| compound | space group | case | theory | remark | result |
|---|---|---|---|---|---|
| β-Si3N4 | P63/m | C on Si's site next to Hf on Si's site, charge -2 | r²SCAN | - | Bader charge of N (one atom 1.0 Å from the defect's centre) -1.75 e; Bader charge of N (one atom 2.0 Å from the defect's centre) -1.95 e; Bader charge of N (one atom 2.2 Å from the defect's centre) -2.15 e; Bader charge of N (one atom 2.5 Å from the defect's centre) -2.22 e; Bader charge of Si (one atom 2.7 Å from the defect's centre) 3.08 e; Bader charge of Si (one atom 2.8 Å from the defect's centre) 3.08 e |
| hydroxylated α-Al2O3(0001) surface with 15.3 bridging OH groups per nm² | - | N atom (in a molecule with no bond to the surface; bonded to 2 C and W; one of 2 alike) of intact adsorbed W(NtBu)2(NMe2)2, surface coverage 0.73 nm⁻² | r2SCAN on r2SCAN+rVV10 geometries | - | Bader charge of N (ground state) -1.25 e; Bader charge of N (with the core hole, counting its charge) -1.18 e; adsorbate's gain of Bader electrons with the core hole (which overstates the charge transfer) 0.06; range of the initial-state N 1s shifts over the like atoms (highest less lowest) 0.13 eV |
| F-terminated monoclinic HfO2(001) (7.6 bridging F/nm²) | - | N atom (bonded to 3 F, and to Hf of the surface) of intact adsorbed NF3, surface coverage 0.95 nm⁻² | r2SCAN on r2SCAN+rVV10 geometries | one of several forms of this termination; the surface is metastable, as it has a lower form; at best metastable, as a reacted form is lower; less sure, as electrons probably drifted into a level that the hole pulls down | Bader charge of N (with the core hole, counting its charge) 0.54 e; adsorbate's gain of Bader electrons with the core hole (which overstates the charge transfer) 0.27 |
| aluminum nitride | - | N_i–Ga_Al complex, q = +3 | r²SCAN | - | Bader charge of N (one atom 1.2 Å from the defect's centre) -0.15 e; Bader charge of N (one atom 1.6 Å from the defect's centre) -0.40 e; Bader charge of N (one atom 2.0 Å from the defect's centre) -2.10 e; Bader charge of N (one atom 2.4 Å from the defect's centre) -2.13 e; Bader charge of N (one atom 2.5 Å from the defect's centre) -2.14 e; Bader charge of N (one atom 2.8 Å from the defect's centre) -2.33 e |
| monoclinic ZrO2(010) sandwiched between TiN(001) electrodes | - | N atom (bonded to 5 Ti at 2.05 to 2.15 Å and 1 Al at 2.32 Å; bonded to the added Al; in the electrode's outer plane) at Al on Zr's site (2.4 Å into the monoclinic ZrO2(010) from the electrode's outer plane) in a stack | r²SCAN | one small model of the interface; the stack has a lower, rebuilt form; includes a wider rearrangement of the stack; the stack's own moments are left out | Bader charge of N (ground state) -1.82 e |